Simulation summary

Formula; Symmetry; Case; Functional; Result
Bi2O2Sr2Te3 (010) surface; #12; 4.2 Å slab; WC; calculated VBM–CBM gap 1.65 eV
Ag2Fr2HfSe4; #5; Au substituting for Ag (site 1 of 2), 1/8 substitution; r2SCAN; "lattice parameter a 6.326 Å; lattice parameter b 14.71 Å; cell length c 6.359 Å; avg. dopant–NN distance (4 neighbors) 2.670 Å; ΔV/V (per-atom volumes) -0.440 %"
MnS3Zr; #11; -; optB86b-vdW; magnetic moment 0.96 μB/atom
Co3Nb2Sn (10-10) surface; #194; 12.9 Å slab; LDA; electronic DOS in a window of about ±0.2 eV centered on the Fermi energy 1.314 states/eV per atom